At the an independent-particle absorption spectrum (r2SCAN, shifted to G0W0's gap) level, InGa3N4 in Pmn21 shows an optical absorption edge taken at α = 1 μm⁻¹ of 2.56 eV, a calculated blueshift of the optical absorption onset from the electronic band gap of 0.04 eV, a birefringence at a wavelength of 589 nm of 0.029 and a refractive index at 589 nm of 2.41.